- La4CoNi in P21/m: DFT-r2SCAN volume 29 Å³ per atom
- orthorhombic Sr2Ga in Pnma, spin-orbit: if heavy: phonons alone in r²SCAN, at 300 K phonon-limited resistivity at 300 K in r2SCAN, with any correction for spin-orbit coupling 195.97 μΩ cm, mean free path of electrons at 300 K in r2SCAN, with any correction for spin-orbit coupling 2.4 nm
- tetragonal Na2Sr4N in I41/amd: DFT-r2SCAN volume 37 Å³ per atom
- tetragonal Sc4TiN4 in I4/m: linear response in r²SCAN electron-phonon coupling λ 0.26
- tetragonal CaHf2Ir3 (001) in P4/mmm: DFT-r2SCAN work function 1.9 eV
- hexagonal BaZnOTe in P63mc: PBEsol, with HSE06's band energies momentum relaxation time of holes 11 fs, hole mobility along c, where the crystal is tetragonal, trigonal or hexagonal 4 cm²/(V s), hole mobility from full matrix elements, along the best axis 69 cm²/(V s), size of the Seebeck coefficient with 10¹⁸ holes per cm³, by that model 410 μV/K, holes' density-of-states mass on HSE06's bands 0.64 mₑ, electron mobility in the basal plane, where the crystal is tetragonal, trigonal or hexagonal 220 cm²/(V s)
- trigonal Y2MgAg3 in P-3m1: DFT-PBEsol resistivity at 300 K 68 μΩ cm
- orthorhombic CrGeO4 in Cmmm: DFT-r2SCAN largest atomic moment 1.77 μB, magnetisation 0.41 T, lead of parallel spins over the best other order 13 meV per magnetic atom
- rhombohedral NiMn2V3(PO4)6 in R3: r²SCAN+U net magnetic moment 0.1 μB per atom
- MgCd4O5 in I-4: DFT-r2SCAN shear modulus 21 GPa, Young's modulus 60 GPa
- monoclinic Ba2MgO3 in C2/c: DFT-HSE06 formation energy -2.6 eV per atom
- tetragonal SrSeO4 in I41/a, element: O, hole: whole: r²SCAN, with a whole hole first inflection of the O K edge with a whole hole 531.8 eV, first peak of the O K edge with a whole hole 532.2 eV, cross-section at the first peak of the O K edge with a whole hole 1.935 Mb, tallest peak of the O K edge with a whole hole 532.2 eV